First-principles data

AlWMo2 (Fm-3m) was studied in PBEsol+DMFT, where its largest screened d-shell local moment in the paramagnetic phase equals 0.183 Bohr magnetons, its largest instantaneous d-electron local moment equals 1.776 Bohr magnetons and its m*/m_band equals 1.132.